Calculated properties

Task: estimate the r²SCAN-D4//rev-vdW-DF2 result for the sublimation Ga2(C4H11N2)2(Me)4(s) → Ga2(C4H11N2)2(Me)4(g) (C4H11N2 has SMILES CC(C)(C)N[NH-]) (molecular crystal, space group Pca21, 4 formula units per primitive cell, an ordered model of a disordered crystal) (remark: the same calculation in rev-vdW-DF2 missed its lab check on differences between like compounds).
Answer: magnitude of the static lattice energy (vibrations neglected) 112.7 kJ mol⁻¹, estimated sublimation enthalpy ΔH_sub at 298 K (static ΔE_sub − 2RT) 107.7 kJ mol⁻¹ and D4 dispersion contribution to the static sublimation energy 77.0 kJ mol⁻¹